Calculated properties

crystal & space group & case & functional & result \\
\hline
gallium nitride (GaN) & P63mc & Ga primary knock-on atom (PKA), B4 (wurtzite) structure, knock-on atom with 4 bonds to N, 192-atom box at 0 K, knock-on direction [-0.73 1 -0.27 -0.28], 43° from aiming at a first neighbour, N atom at forward distance 3.6 Å and lateral offset 1.0 Å & r²SCAN molecular dynamics & peak kinetic energy of any non-PKA atom (35.7 eV recoil) 5.5 eV; peak kinetic energy of any non-PKA atom (42.8 eV recoil) 6.4 eV; peak kinetic energy of any non-PKA atom (51.4 eV recoil) 9.1 eV; peak kinetic energy of any non-PKA atom (56.3 eV recoil) 10.9 eV; peak kinetic energy of any non-PKA atom (61.6 eV recoil) 12.6 eV \\
boron nitride (BN) & F-43m & N primary knock-on atom (PKA), [-0.08 -1 -0.75] knock-on in a 184-atom cell at 0 K, 4-fold coordinated by B, launched 33° from the vector to a bonded neighbour, initial line of flight passing 0.4 Å from the N atom 2.5 Å ahead & r²SCAN molecular dynamics & peak kinetic energy of any non-PKA atom (11.9 eV recoil) 2.1 eV; peak kinetic energy of any non-PKA atom (17.2 eV recoil) 3.0 eV; peak kinetic energy of any non-PKA atom (20.6 eV recoil) 3.6 eV; peak kinetic energy of any non-PKA atom (24.8 eV recoil) 4.3 eV; peak kinetic energy of any non-PKA atom (29.7 eV recoil) 5.0 eV; peak kinetic energy of any non-PKA atom (32.6 eV recoil) 5.3 eV \\
gallium antimonide (GaSb) & F-43m & Sb primary knock-on atom (PKA), 4-fold coordinated by Ga, 144 atoms in the cell, 0 K, knock-on direction ≈3° from [-1-1-1] and 3° from an outward bond vector, Ga atom 2.6 Å ahead and 0.1 Å off that line & r²SCAN molecular dynamics & peak kinetic energy of any non-PKA atom (6.91 eV recoil) 4.3 eV; peak kinetic energy of any non-PKA atom (7.57 eV recoil) 4.8 eV; peak kinetic energy of any non-PKA atom (8.29 eV recoil) 5.3 eV \\
disilicon dinitride oxide (Si2N2O) & - & N primary knock-on atom (PKA), sinoite (c < b < a), bonded to 3 Si, 200-atom model, 0 K, kick ~3° from [001], 63° from aiming at a bonded neighbour, trajectory line 0.2 Å from the N atom 4.8 Å ahead & r²SCAN molecular dynamics & peak kinetic energy of any non-PKA atom (35.7 eV recoil) 11.6 eV; peak kinetic energy of any non-PKA atom (42.8 eV recoil) 16.1 eV; peak kinetic energy of any non-PKA atom (51.4 eV recoil) 21.7 eV; peak kinetic energy of any non-PKA atom (56.3 eV recoil) 24.9 eV; peak kinetic energy of any non-PKA atom (61.6 eV recoil) 28.3 eV \\